Computed values

Calculations on the (F_O + Hf_Zr) complex in monoclinic ZrO₂ (P2₁/c) (charge 0, spin 1/2, on the O site with 3 Zr at a mean 2.09 Å, about C1 symmetry, nucleus: Zr with 7 O at 2.09 to 2.28 Å, 3.37 Å from the atom with the most spin) with r2SCAN on HSE06 geometries (remark: not checked against measurements) yield a ⁹¹Zr quadrupole coupling constant C_Q of -20.1 MHz. Calculations on Si_Al point defect close to the interface of amorphous Al₂O₃ on amorphous InGa₃Zn₂O₈ (a-Al₂O₃ side, 1.2 Å from interface 2, site with 4 O nearest neighbors) with TASK (remark: one site in one model; shallow levels aren't counted) yield a most stable charge state over the full E_F range of the a-InGa₃Zn₂O₈ bandgap of 1 e. With r2SCAN+rVV10, we obtain for the reaction Zr(OH)3* + F* + H2O(g) → Zr(OH)4* + HF(g) at a top Zr atom (originally bonded to 6 F) on β-ZrF₄(100) slab (A = 1.54 nm² per surface cell) (remark: not checked against measurements) a reaction energy of ligand uptake of 0.48 eV. Calculations on the (Ge_Ga + Li_Ga) complex in GaN (charge 0, spin 1/2, about Cs symmetry, nucleus: Ge with 4 N at 1.83 to 1.89 Å, part of the defect, 5.12 Å from the atom with the most spin) with PBEsol on HSE06 geometries (remark: the isotropic part lacks core polarization) yield an isotropic hyperfine coupling A_iso of the ⁷³Ge nucleus of 0.19 MHz and an anisotropic ⁷³Ge hyperfine coupling constant b (A∥ = a + 2b) of -0.10 MHz. With r²SCAN, we obtain for B substituting for Si at the coincidence interface of tetragonal MoSi2(110) with Ti-terminated TiN(111) (substituting for Si 3.5 Å from the interface plane, one solute atom per 0.71 nm², matched at 4:9 surface cells, rotated by 0.1°, TiN strained by 0.9% and 0.6%) (remark: not checked against measurements; an idealized interface, with no sites tried inside the TiN) an energy of the segregated solute minus that of the solute on a substitutional site in bulk MoSi₂ of -0.23 eV. Calculations on the gas-phase reaction Sn(iPr-amd)2 → Sn(iPr-amd) + iPr-amd (iPr-amd: N,N'-diisopropylacetamidinato) with a collision-limit estimate on PBE0-D3(BJ) (remark: not checked against measurements) yield a common logarithm of an upper bound on the high-pressure-limit rate constant in s⁻¹ at 400 °C of -0.3. Calculations on In_Si at the Si core of the basal-plane 90° Shockley partial dislocation in hexagonal SiC (P6₃mc) (4H polytype, Burgers vector 1/3⟨1-100⟩, line along ⟨11-20⟩, glide plane (0001), core structure: glide set, with the double-period reconstruction, one defect per 12.3 Å of line) with r²SCAN (remark: this method missed its lab check in Si) yield a defect–dislocation interaction energy, attraction counted as positive, Fermi energy 0.48 eV above the valence band edge of 1.68 eV and a defect–dislocation interaction energy, attraction counted as positive, Fermi energy 2.4 eV above the valence band edge of 1.22 eV. Calculations on an O atom (bonded to 2 In and 1 Ga; 3.19 Å from the defect) at interstitial H (charge -1; as a hydroxyl; nearest metals Ga at 2.6 Å, Ga at 2.6 Å, Ga at 2.7 Å, Ga at 2.8 Å and Ga at 3.0 Å) in amorphous In-Ga oxide (In:Ga = 1:5) with LAK on r2SCAN geometries (remark: such values missed their lab check; a learned potential made the glass; metals trap two of the electrons, and in HSE06 such forms are almost never as stable as charge +1; includes a lasting rearrangement of the glass) yield a ¹⁷O quadrupolar coupling constant C_Q of 5.20 MHz. With harmonic transition-state theory on r2SCAN+rVV10//rev-vdW-DF2, we obtain for the reaction Al(dmap)(CH3)* → Al(CH3)* + dmap* on Al-terminated Ni2Al3(10-11) (dmap: 1-dimethylamino-2-propoxide) (remark: the same calculation in rev-vdW-DF2 missed its lab check on barriers; DFT didn't follow the whole path) a log10 of the forward rate constant in s⁻¹ at 200 °C of 1.7, a log10 of the forward rate constant in s⁻¹ at 300 °C of 3.6, a log10 of the forward rate constant in s⁻¹ at 400 °C of 4.9 and a lg(k_rev/s⁻¹) at 300 °C, site-normalised, unit coverages of 1.0. With optB88-vdW on rev-vdW-DF2 geometries, we obtain for an ordered monolayer of the carboxylic acid C7HF5O2 (R-COOH → RCOO* + H*, R = pentafluorophenyl, H* on a surface anion) on clean α-Al₂O₃(0001) surface (areal density 2.04 nm⁻², 2-molecule supercell) (remark: this kind of calculation missed its lab check; such changes were mostly too negative; a surface atom has sunk, which raises the work function, and another form may be as low) a work function change upon coating (vacuum level shift, no band bending) of 0.19 eV. Calculations on an As atom (bonded to 4 Ta of the surface) of reacted AsH3 (split into As (on Ta) and 3 × H (on Ta)) on bare Ta(110) (coverage 0.81 per nm²) with r2SCAN+rVV10 (remark: other products may be lower) yield a closest As–Ta contact distance to the surface of 2.53 Å, a longest As–Ta(surf) bond length of 2.92 Å and a height above the topmost non-hydrogen atom of the adsorbate-free surface of 1.8 Å. With PBEsol on r2SCAN+rVV10 geometries, we obtain for a polar Pca2_1 ZrO₂(111) slab between the (0001) faces of two ruthenium electrodes shorted together (6 cation planes thick, hcp Ru strained to fit the film, abrupt single-domain model, polarization counted from cubic fluorite, with 1/2 O added for each outermost cation at its top interface, polarized toward the top interface) (remark: the same calculation in HSE06 missed its lab check) an electron barrier height for polarization directed away from the interface of 1.43 eV, an electron barrier height for polarization directed toward the interface of 1.90 eV, a hole injection barrier at the electrode from which the polarization points away of 2.40 eV and an E_F − E_V at the interface that the polarisation points towards of 1.94 eV. With LC-ωPBE-D3(BJ)/SMD//B3LYP-D4 with no outer waters, we obtain for the aqueous conversion of [Ga(CH2N5)(CH3N5)(OH)2(H2O)] (trigonal bipyramidal, singlet, ligand bound by 2 ring N, protonated at ring N) to [Ga(CH3N5)2(OH)3] (trigonal bipyramidal, singlet, ligand bound by 2 ring N, protonated at ring N ×2) (balanced by liquid water; ligand, in any protonation state: 5-aminotetrazolate) (remark: not checked against measurements) a standard free energy change ΔG° at 25 °C of 3.4 kJ/mol. Calculations on an intermediate of the gas-phase protolysis ScCp3 + N2H4 → Sc(NH2NH)Cp2 + CpH (singlet, whose only reacting bonds are the old H-N and the new Sc-N) with ωB97X-D3(BJ) yield a H–C separation for the bond created by the reaction of 2.06 Å and a bond order (Mayer) of the H–C bond formed on going from reactants to products of 0.15. Calculations on a Zn atom (neighbours O at 2.01, 2.07 and 2.21 Å; H at 1.63 and 1.79 Å; nearest metal Ga at 2.95 Å; 1.63 Å from the defect) at an O vacancy holding two H (charge 0; as two H on metals; the missing O was bonded to 2 Ga and 2 Zn; nearest metals Zn at 1.7 Å, Ga at 2.0 Å, Ga at 2.2 Å, Zn at 2.4 Å and Zn at 3.5 Å) in amorphous ternary oxide containing gallium and zinc in a mole ratio of 2 to 1 with LAK on r2SCAN geometries (remark: such values missed their lab check; a learned potential made the glass) yield an electric quadrupole interaction constant C_Q(⁶⁷Zn) of 8.1 MHz and an EFG asymmetry parameter η of 0.62. With r2SCAN+rVV10, we obtain for the band of the Zr-O stretch of OH bonded to Zr (mixed with the motion of the slab's own bonds; one mode per cell) at the reacting site after the step Zr-O-H* + HfCl4 → Zr-O-HfCl3* + HCl (earlier: ZrCl4 binds at O-H and loses Cl as HCl, then H2O replaces the grafted group's Cl with OH, releasing HCl (three times)) on hydroxylated α-cristobalite SiO₂(101) (single silanols, 4.9 OH/nm²) (A_cell = 1.6 nm²) (remark: the product may have lower forms) an average bond length for the stretching mode of 1.974 Å and an axial component of the bond's Cartesian interatomic force constant of 17.9 eV/Å².